Simulation summary

r2SCAN+rVV10//rev-vdW-DF2 gives AlH(N(CH3)2)2 adsorbed on Al-terminated θ-CuAl2(001) (remark: the same calculation in rev-vdW-DF2 missed its lab check) a chemisorption or physisorption energy (negative if bound) of -2.95 eV and a formation energy relative to Al(s), CH₄(g), NH₃(g) and H₂(g) of 1.28 eV.

RPBE-D3//r2SCAN+rVV10 gives SiMe3(NMe2) adsorbed on α-cristobalite SiO2(101) with 4.9 single silanols per nm² (not dissociated, surface concentration 0.61E14 cm-2) (remark: the same calculation in r2SCAN+rVV10 missed its lab check) an E_slab+ads − E_slab − E_ads,free of -0.99 eV.

rev-vdW-DF2//r2SCAN+rVV10 predicts that atomic chlorine on the bare GaAs(110) surface (at an adsorbate coverage of 0.74 per square nanometre) (remark: the same calculation in r2SCAN+rVV10 missed its lab check) has an E_slab+ads − E_slab − E_ads,free of -2.62 eV and an energy of adsorption from half an isolated Cl₂ molecule of -1.20 eV.

rev-vdW-DF2//r2SCAN+rVV10 predicts that HfCl₄ adsorbed on the clean adatom–rest-atom reconstructed Si(111)-(2×2) surface (not dissociated, surface concentration 0.65E14 cm-2) (remark: the same calculation in r2SCAN+rVV10 missed its lab check; partly dissociated, with a bond stretched by over 18%; at best metastable, as a reacted form is lower in r2SCAN+rVV10) has an E_slab+ads − E_slab − E_ads,free of -1.08 eV.

r2SCAN+rVV10//rev-vdW-DF2 gives cyclo[CH₂CH₂CH₂CH₂CH₂CH₂]/TiSi(210) (Si termination, b < c < a) (remark: the same calculation in rev-vdW-DF2 missed its lab check) a chemisorption or physisorption energy (negative if bound) of -0.63 eV and a formation energy relative to CH₄(g) and H₂(g) of 3.72 eV.

r2SCAN+rVV10 gives MeOH adsorbed on 4H-SiC(0001), with one OH on each top Si atom (not dissociated, surface concentration 1.02E14 cm-2) (remark: not checked against measurements; an idealized termination) an E_slab+ads − E_slab − E_ads,free of -0.52 eV.

r2SCAN+rVV10//rev-vdW-DF2 predicts that C₂H₂ adsorption on Si-terminated MnP-type RhSi(011), axes ordered b < a < c (remark: the same calculation in rev-vdW-DF2 missed its lab check) has a chemisorption or physisorption energy (negative if bound) of -2.40 eV and a formation energy relative to CH₄(g) and H₂(g) of 2.51 eV.

r2SCAN+rVV10//rev-vdW-DF2 gives CH3NNH adsorbed on Pt(111) (remark: the same calculation in rev-vdW-DF2 missed its lab check) a chemisorption or physisorption energy (negative if bound) of -1.98 eV and an energy of formation from CH₄(g), NH₃(g) and H₂(g) of 2.22 eV.

optB88-vdW//rev-vdW-DF2 predicts that atomic Cl adsorbed on Co/Si-terminated CoSi(100) precovered with 20.5 Co per nm² (lateral cell area: 1.17 nm²) (remark: the same calculation in rev-vdW-DF2 missed its lab check on clean surfaces) has a chemisorption or physisorption energy (negative if bound) of -3.91 eV and a change in E_ads with respect to the pristine surface (positive = less strongly bound) of -0.50 eV.

RPBE//rev-vdW-DF2 predicts that CH₃C(CH₂)CH₃/TaSi₂(101̄2) (Si-terminated) (remark: the same calculation in rev-vdW-DF2 missed its lab check) has a chemisorption or physisorption energy (negative if bound) of 0.15 eV and a formation energy relative to CH₄(g) and H₂(g) of 3.83 eV.

RPBE//rev-vdW-DF2 predicts that HBr/Mo₅Si₃(110) (Si-terminated) (remark: the same calculation in rev-vdW-DF2 missed its lab check) has a chemisorption or physisorption energy (negative if bound) of 0.08 eV.

RPBE-D3//r2SCAN+rVV10 predicts that HBr adsorbed on OH-terminated amorphous Al₂O₃ (7.2 OH nm⁻²) (not dissociated, surface concentration 0.90E14 cm-2) (remark: not checked against measurements; one small patch, and a learned potential made the glass; the surface is metastable, as it has a lower form; at best metastable, as a reacted form is lower in r2SCAN+rVV10) has an E_slab+ads − E_slab − E_ads,free of -0.50 eV.

RPBE-D3//r2SCAN+rVV10 predicts that 1,3-dimethylimidazol-2-ylidene adsorbed on bare monoclinic WO3(001) (not dissociated, surface concentration 0.92E14 cm-2) (remark: a self-trapped state could be lower; the gap nearly closes, so it's sensitive to the cell and method) has an E_slab+ads − E_slab − E_ads,free of -2.63 eV.

rev-vdW-DF2//r2SCAN+rVV10 gives EtSH adsorbed on amorphous InGaZnO4 with 6.9 OH per nm² (coverage 0.86 per nm², intact) (remark: not checked against measurements; one small patch, and a learned potential made the glass; the surface is metastable, as it has a lower form) an E_slab+ads − E_slab − E_ads,free of -0.66 eV.

HSE06-D3//r2SCAN+rVV10 gives CO adsorbed on hydroxylated m-ZrO₂(1̄11), 4.5 bridging OH nm⁻² (not dissociated, surface concentration 0.75E14 cm-2) (remark: not checked against measurements) an E_slab+ads − E_slab − E_ads,free of -0.49 eV.

optB88-vdW//rev-vdW-DF2 gives RuCp2 adsorbed on Ru(0001) precovered with 1.9 (Cp) per nm² (lateral cell area: 1.59 nm²) (remark: the same calculation in rev-vdW-DF2 missed its lab check on clean surfaces) a chemisorption or physisorption energy (negative if bound) of -0.81 eV.

r2SCAN+rVV10 gives Co(CO)₃(NO) adsorbed on a β-Si₃N₄(0001) surface terminated with 6.0 NH₂ nm⁻² and 6.0 NH nm⁻² (not dissociated, surface concentration 0.67E14 cm-2) (remark: not checked against measurements) an E_slab+ads − E_slab − E_ads,free of -0.43 eV.

RPBE-D3//r2SCAN+rVV10 gives SiF4 adsorbed on hydroxylated rutile SnO2(110), with 4.7 terminal OH and 4.7 bridging OH per nm² (coverage 0.78 per nm², intact) (remark: not checked against measurements; depends on the slab's thickness) an E_slab+ads − E_slab − E_ads,free of -0.03 eV.

r2SCAN+rVV10 gives HfCp2Me2 adsorbed on TiN(111), with a full layer of O in the places of the next N (not dissociated, surface concentration 1.08E14 cm-2) (remark: not checked against measurements; an idealized termination; a bond of the surface opens) an E_slab+ads − E_slab − E_ads,free of -0.78 eV.

r2SCAN+rVV10//rev-vdW-DF2 predicts that RhCp(CO)2 adsorbed on Rh(111) precovered with 1.3 (Cp) per nm² (lateral cell area: 1.57 nm²) (remark: the same calculation in rev-vdW-DF2 missed its lab check on clean surfaces; it may split as it lands; the slab's lower magnetic state isn't used) has a chemisorption or physisorption energy (negative if bound) of -3.71 eV.

rev-vdW-DF2//r2SCAN+rVV10 predicts that aniline adsorbed on bare rutile TiO2(110) (not dissociated, surface concentration 0.87E14 cm-2) (remark: depends on the slab's thickness) has an E_slab+ads − E_slab − E_ads,free of -1.55 eV.

optB88-vdW//rev-vdW-DF2 predicts that MoOCl adsorbed on Mo/Si-terminated tetragonal MoSi2(110) (remark: the same calculation in rev-vdW-DF2 missed its lab check) has a chemisorption or physisorption energy (negative if bound) of -5.38 eV and a formation energy relative to Mo(s), HCl(g), H₂O(g) and H₂(g) of -2.21 eV.

r2SCAN+rVV10 predicts that C₂H₄ adsorbed on the hydroxylated monoclinic HfO₂ (1̄11) surface (2.3 terminal OH/nm² and 2.3 bridging OH/nm²) (not dissociated, surface concentration 0.76E14 cm-2) (remark: not checked against measurements) has an E_slab+ads − E_slab − E_ads,free of -0.57 eV.

RPBE//rev-vdW-DF2 gives CHCOH adsorbed on the Cu (111) facet (remark: the same calculation in rev-vdW-DF2 missed its lab check) a chemisorption or physisorption energy (negative if bound) of -1.14 eV and an energy of formation from CH₄(g), H₂O(g) and H₂(g) of 4.50 eV.

RPBE//rev-vdW-DF2 gives atomic F adsorbed on Ir(111) precovered with 11.6 F per nm² (1.03 nm² cell) (remark: the same calculation in rev-vdW-DF2 missed its lab check on clean surfaces) a chemisorption or physisorption energy (negative if bound) of -2.95 eV and a change in E_ads with respect to the pristine surface (positive = less strongly bound) of 0.24 eV.

rev-vdW-DF2//r2SCAN+rVV10 gives AlCl₃/Ge(100)-(2×1) with OH and H on opposite ends of each dimer and every OH on the same side of the row (not dissociated, surface concentration 0.78E14 cm-2) (remark: not checked against measurements; counts from the monomer, though the vapour can be largely dimers) an E_slab+ads − E_slab − E_ads,free of -2.20 eV.

r2SCAN+rVV10 gives atomic O adsorbed on a free monolayer of MoS2, with one top S in 16 missing (at an adsorbate coverage of 0.72 per square nanometre) (remark: not checked against measurements) an E_slab+ads − E_slab − E_ads,free of -7.15 eV and an energy of adsorption from half an isolated O₂ molecule of -4.32 eV.

RPBE-D3//r2SCAN+rVV10 predicts that ZnCl₂ on fluorinated bixbyite In₂O₃(111) (10.1 F/nm²) (not dissociated, surface concentration 0.56E14 cm-2) (remark: not checked against measurements; one of several forms of this termination) has an E_slab+ads − E_slab − E_ads,free of -1.25 eV.

optB88-vdW//rev-vdW-DF2 predicts that the Mo₂N(001) slab (β phase, Mo/N termination) with CH₃F adsorbed (remark: the same calculation in rev-vdW-DF2 missed its lab check) has a chemisorption or physisorption energy (negative if bound) of -0.54 eV and an energy of formation from CH₄(g), HF(g) and H₂(g) of 0.54 eV.

RPBE//rev-vdW-DF2 predicts that MoOCl4 adsorbed on Mo(110) precovered with 5.3 H per nm² (1.12 nm² cell) (remark: the same calculation in rev-vdW-DF2 missed its lab check on clean surfaces; an adsorbed state may be short-lived; it may split as it lands) has a chemisorption or physisorption energy (negative if bound) of -3.60 eV and a change in E_ads with respect to the pristine surface (positive = less strongly bound) of 0.28 eV.

r2SCAN+rVV10//rev-vdW-DF2 predicts that cyclo[CH₂CH₂CH₂CHCH]* on Ru/Si-terminated CsCl-type RuSi(110) (remark: the same calculation in rev-vdW-DF2 missed its lab check) has a chemisorption or physisorption energy (negative if bound) of -1.17 eV and a formation energy relative to CH₄(g) and H₂(g) of 4.25 eV.

r2SCAN+rVV10 predicts that methanol adsorbed on clean RuO₂(110) (not dissociated, surface concentration 0.85E14 cm-2) (remark: this method missed its lab check; the slab's magnetism is unchecked; the slab's magnetism is probably much exaggerated) has an E_slab+ads − E_slab − E_ads,free of -1.70 eV.